Calculated properties

Calculations on a P(S) center (site 1 of 5) in triclinic Sn3Zr2S5Se5 [P1] (1 in 10) with r²SCAN+rVV10 yield a substitution energy of 2.17 eV.
Calculations on a Cr(Rh) center in rhombohedral RhNaSe2 [R-3m] (1 in 7) with r2SCAN yield a substitution energy of -0.97 eV.
With PBEsol, we obtain for Fe substituting for Co in UCoO4 [Imma] (1 in 4) a substitution energy of -0.72 eV.
Calculations on a P(As) center in rhombohedral Sc8As3SeS4 [R-3m] (1 in 6) with PET-OMat-S (machine-learned potential) yield a substitution energy of -0.43 eV.
Calculations on a P(N) center in hexagonal AlTi2N [P6_3/mmc] (1 in 8) with SevenNet-l3i5 (machine-learned potential) yield a substitution energy of 2.23 eV.
Calculations on a Sc(Zr) center in orthorhombic ZrGeSSe3 [Cmc2_1] (1 in 6) with r²SCAN+D3(BJ) yield a substitution energy of 0.48 eV.
Calculations on a Cu(Au) center in cubic AuCo4Ti [F-43m] (1 in 4) with r2SCAN (remark: doubtful) yield a substitution energy of 0.43 eV.
With r2SCAN, we obtain for an In(Ga) center in tetragonal GaCo2Ir2Mn2Si [P-4m2] (1 in 4) a substitution energy of 1.09 eV.